MACE-MPA-0 (machine-learned potential) predicts that trigonal ordered Si0.5Ge0.25Sn0.25 (space group P3m1, trigonal) (under uniaxial strain of +1% in the [0001] direction) has an E(ε) − E(0) of 0.850 meV atom⁻¹ and a uniaxial stress (tension positive) of 1.099 GPa.
RPBE predicts that cubic SrRh2 intermetallic (space group Fd-3m, cubic) has an average DOS within approximately ±0.2 eV of the Fermi level of 1.210 states/eV per atom.
revPBE predicts that an ultrathin sheet of Pt3Te2 (platinum telluride) (isotropic in-plane strain of -1%) (remark: doubtful) has an average DOS within approximately ±0.2 eV of the Fermi level of 0.345 states/eV per atom.
PBE gives Ba3Ti3O8 (space group C2/m) (+2% uniaxial strain along [100], other dimensions held) a calculated bandgap of 0.00 eV.
PBEsol gives Zn2Ga3AlO8 (space group R-3m) (-0.75% biaxial strain in the (0001) plane) an a-axis length of 5.833 Å, a lattice parameter c of 14.35 Å, a ρ of 5.829 g cm⁻³, an average nearest-neighbor distance ⟨d_NN⟩ of 1.947 Å, a minimum distance from Zn to its nearest neighbors of 1.960 Å and a maximum distance from Zn to its first-shell neighbors of 1.961 Å.
PBE predicts that TaVGe2Si2 (space group Cm) has a formation energy from the elements of -0.24 eV atom⁻¹.
RPBE gives GaVO4 (space group Cmmm) a calculated minimum vertical band gap of 0.510 eV.
SCAN gives orthorhombic Ni3Pd intermetallic (space group Pmmn, orthorhombic) (remark: doubtful: it includes the strain energy of another functional's geometry) a formation energy from the elements of 0.05 eV atom⁻¹.
PBEsol predicts that spinel magnesium scandium sulfide ((001) biaxial strain, ε = -1.5%) has an E(ε) − E(0) of 2.251 meV atom⁻¹ and a mean in-plane stress σ_∥ (positive = tensile) of -1.103 GPa.
MACE-MPA-0+D3(BJ) (machine-learned potential) gives monoclinic HfPtS4 (hafnium platinum sulfide) (space group P2/m, monoclinic) (under uniaxial strain of -1.5% in the [001] direction) a lowest Γ-point phonon frequency excluding acoustic modes (imaginary reported as negative) of 26.73 1/cm.
PBE gives monoclinic NaCrWS4 (sodium chromium tungsten sulfide) (space group P2/m, monoclinic) a total magnetic moment per atom of 0.24 μB per atom.
PBEsol predicts that ZrTaAlC (space group P-3m1) has a formation energy from the elements of -0.62 eV atom⁻¹.
SevenNet-0 (machine-learned potential) gives tetragonal Ca2BiTaO6 (calcium bismuth tantalum oxide) (space group P4/mmm, tetragonal) (remark: without LO-TO splitting) a maximum zone-center phonon frequency (no LO-TO splitting) of 768 1/cm.
PBEsol gives cubic Zr2Ga6C (zirconium gallium carbide) (space group Fm-3m, cubic) a formation energy from the elements of 0.06 eV atom⁻¹.
PET-OMAD-S (machine-learned potential) gives cubic Ga3Li intermetallic (space group Pm-3m, cubic) ((111) biaxial strain, ε = -1.6%) an E(ε) − E(0) of 2.004 meV atom⁻¹ and a mean in-plane stress σ_∥ (positive = tensile) of -1.399 GPa.
PBE0 gives ScGa2In3N6 (space group C2/m) (+3% uniaxial strain along [001]) a calculated minimum vertical band gap of 2.992 eV.